According to HSE06-D3(BJ)//r²SCAN+rVV10 with a ωB97M-V cluster correction, the etch step (*Si)3Si• + Br2(g) → (*Si)3SiBr + Br(g) (the dangling bond taking Br from Br2) on Si(111) terminated with one F per outermost Si atom (A = 1.15 nm² per surface cell) (remark: not checked against measurements) has a desorption energy (E_des) of the gas-phase product of 0.07 eV.

At the rev-vdW-DF2//r²SCAN+rVV10 level, the etch step (*NH)(*O)2SiF + HF(g) + HF(g) → (*NH)(*O)SiF2 + *OH + HF(g) (HF breaking the Si-O back bond, with a second HF as the proton's relay; NH in place of one of the site's O neighbours) on hydroxylated α-cristobalite SiO₂(101) (4.9 OH/nm², single silanols) (1.63 nm² slab model) (remark: not checked against measurements; a better way to the gas may need less) shows a desorption energy of the gas-phase product of 0.46 eV.

At the rev-vdW-DF2//r²SCAN+rVV10 level, the etch step *RuO3 + *Cl → RuO3Cl(g) (the Ru is an adatom, and takes Cl from the terrace) on Ru(0001) whose terrace holds 4.0 Cl atoms per nm² (A = 1.01 nm² per surface cell) (remark: not checked against measurements; the open-shell product is less sure; the product is barely a minimum) shows a desorption energy (E_des) of the gas-phase product of 4.90 eV.

According to rev-vdW-DF2//r²SCAN+rVV10, the etch step *In + *PH2 + HF(g) → *In-F + PH3(g) (HF turning PH2 into PH3; once the site has reacted with 1 HF) on InP(100)-(2×2), ending in P dimers with one H each (A = 1.39 nm² per surface cell) (remark: not checked against measurements; a better way to the gas may need less; the product is barely a minimum) has a desorption energy (E_des) of the gas-phase product of 1.75 eV.

According to rev-vdW-DF2//r²SCAN+rVV10, the ligand transfer Cl* + Si(CH3)3(NMe2) → NMe2* + SiCl(CH3)3, which hands NMe2 to a top Ni atom (originally bonded to 5 Cl) on NiCl2(10-14) (1.44 nm² cell) (remark: not checked against measurements; includes a rearrangement after desorption; its electronic state is in doubt) has a desorption energy (E_des) of the gas-phase product of -0.21 eV.

At the rev-vdW-DF2//r²SCAN+rVV10 level, the etch step (*Ge)GeCl3 + *Ge-Cl → *Ge-*Ge + GeCl4(g), where the two that stay were already bonded before the step (GeCl4 leaving, with a neighbour's Cl; once the site has reacted with 2 Cl2) on germanium (100)-(2×1) with a single chlorine on each dimer atom (A = 1.28 nm² per surface cell) (remark: r2SCAN+rVV10 missed its lab check on desorption; includes a rearrangement after desorption; includes the strain of a crowded layer) shows a desorption energy (E_des) of the gas-phase product of -0.24 eV.

According to RPBE//r²SCAN+rVV10, the etch step (*N)3SiF + HF(g) + NH3(g) → (*N)2SiF2 + *NH + NH3(g) (HF breaking the Si-N back bond, with NH3 as the proton's relay) on a-Si₃N₄ surface at coverages of 4.3 nm⁻² for NH₂ and 4.3 nm⁻² for NH (site: Si, initial bonds: F 1.60 Å, N 1.73 Å, N 1.76 Å, N 1.78 Å, bond broken: 1.73 Å, cell area: 1.16 nm²) (remark: not checked against measurements; a better way to the gas may need less; its edge-sharing tetrahedra may be unusually reactive; one patch of a glass that a learned potential made; one site of one small amorphous model; other bonds change too; the surface is metastable, as it has a lower form) has a desorption energy of the gas-phase product of 0.09 eV.

At the r²SCAN+rVV10 level, the reaction O-H* + HfCp(NMe2)3 → O-Hf(C5H5)(NMe2)2* + HNMe2 (first ligand exchange) on hydroxylated monoclinic ZrO2(001), with 7.5 bridging OH per nm² (lateral cell size 1.07 nm²) (remark: not checked against measurements; includes a rearrangement after desorption) shows a desorption energy E_des of the gaseous product of -0.23 eV.